First-principles data

Mg on Ga's site next to Si on Ga's site in β-Ga2O3 (C2/m) was studied in HSE06, where its binding energy (positive if they attract) (Fermi level at the host's own trapped hole's level) equals 0.04 eV, its binding energy (positive if they attract) (Fermi level at mid-gap) equals 0.50 eV, its binding energy (positive if they attract) (Fermi level at the conduction band's bottom) equals 0.50 eV and its binding energy (positive if they attract) (between neutral defects) equals 3.90 eV.